| Formula | Symmetry | Case | Theory | Remark | Result | measured |
|---|---|---|---|---|---|---|
| ordered Cs0.5Rb0.5F2 | Cmmm | - | GGA-PBEsol | - | volume 19.5 A^3/atom | - |
| CsCl-type ScCo | - | (110) slab, film thickness 13.0 Å | HSE03 | - | computed energy band gap 0.00 eV | bulk ScCo (CsCl type, Pm-3m): band gap 0 eV (a metal, no gap) |
| Sr2Pb4Te3Se3 | C2/m | - | PET-OMat-S (machine-learned potential) | - | G_H 21.02 GPa; polycrystalline Young's modulus (Hill) 53.45 GPa; highest zone-center phonon frequency of the computed cell 148.1 cm-1; ΔE_mix vs. Immm SrPb2Te3 and Immm SrPb2Se3 14.51 meV per atom; VRH Poisson's ratio 0.272; longitudinal sound velocity v_l (polycrystalline) 3.159 km s⁻¹ | - |
| MgNb2Ir3 | P4/mmm | (101) slab, film thickness 11.3 Å | GGA-PBEsol | - | density of electronic states g(E) within roughly 0.2 eV on either side of the Fermi level 0.680 states/eV per atom | - |
| Au6AgIn3 | P21/m | neutral In vacancy (next to 1 Ag and 8 Au), 40-atom cell, from the pure elements | HSE06 | doubtful: it includes the strain energy of another functional's geometry | ΔE_f 1.17 eV | - |
| Sn4S5 | I4/m | - | r²SCAN | - | C33 107.0 GPa; C44 15.56 GPa; VRH Poisson's ratio 0.311; longitudinal sound velocity v_l (polycrystalline) 4.098 km s⁻¹; speed of sound (shear waves, polycrystal) 2.145 km s⁻¹; Debye temperature from elastic wave velocities 246.0 K | - |
| BaPt3 | R-3m | (11-20) surface, 9.1 Å film | optPBE-vdW | doubtful: it includes the strain energy of another functional's geometry | specific surface energy 1.24 J/m2 | - |
| Zr6FeCo5 | Cmmm | (010) slab, film thickness 20.0 Å | BEEF-vdW | doubtful: it includes the strain energy of another functional's geometry | specific surface energy 1.76 J/m2 | - |